Simulation summary

| compound | case | theory | remark | equilibrium charge state (E_F at the VBM of bixbyite-phase In₂O₃) [e] | energetically favoured charge state with the Fermi level at the CB edge of bixbyite-phase In₂O₃ [e] |
|---|---|---|---|---|---|
| N substituting for O close to the interface between amorphous Al₂O₃ and bixbyite In₂O₃(001) | depth into In₂O₃ (bixbyite) from interface 1: 0.1 Å | HISS | one site in one model; shallow levels aren't counted; includes a wider rearrangement of the stack | 3 | -1 |